{"formula": "Co₂NiSi₆", "sg": "#139", "case": "+1.6% biaxial strain in the (110) plane, other dimensions held", "xc": "PET-OMAD-S (machine-learned potential)", "E_strain [meV atom⁻¹]": 7.844, "direction-averaged in-plane stress σ_ip (positive for tension) [GPa]": 5.838}
{"formula": "YSc₄N₅", "sg": "#71", "case": "+3% biaxial strain in the (001) plane", "xc": "PET-OMat-S (machine-learned potential)", "E_strain [meV atom⁻¹]": 27.50, "direction-averaged in-plane stress σ_ip (positive for tension) [GPa]": 11.46}
{"formula": "GeSi2N4", "sg": "P21/m", "case": "-2% biaxial strain in the (001) plane", "xc": "PET-OMat-S (machine-learned potential)", "E_strain [meV atom⁻¹]": 11.69, "direction-averaged in-plane stress σ_ip (positive for tension) [GPa]": -8.518}
{"formula": "CdTiCl₆", "case": "sheet, +1.6% biaxial strain in its plane", "xc": "PET-OMat-S (machine-learned potential)", "E_strain [meV atom⁻¹]": 1.698, "mean in-plane 2D stress (positive = tensile) [N/m]": 0.359}